DFT results

crystal	symmetry	functional	remark	calculated smallest direct band-gap energy Eg,dir [eV]	calculated fundamental gap including spin–orbit effects [eV]
Pr2GaIrO6	P21/c, monoclinic	HSE06	4f levels left out	3.20	3.02